Computed values

[r2SCAN] Fe6AlSi (P4/mmm, No. 123): theoretical band gap = 0.00 eV
[r2SCAN] Hf2VRu3 (P-3m1, No. 164): theoretical band gap = 0.00 eV
[r2SCAN] MnIr2B (R3m, No. 160): theoretical band gap = 0.00 eV
[r2SCAN] Ba3Ru2P4 (P41212, No. 92): theoretical band gap = 0.00 eV
[r2SCAN] Be7BO7N (P3m1, No. 156): theoretical band gap = 7.64 eV
[HSE06] KCoO2 (I-42d): theoretical band gap = 2.77 eV
[r2SCAN+rVV10] BiNbO3 (Pmma, No. 51): theoretical band gap = 0.00 eV
[r2SCAN] Ca3O2 (P-3m1, No. 164): theoretical band gap = 0.00 eV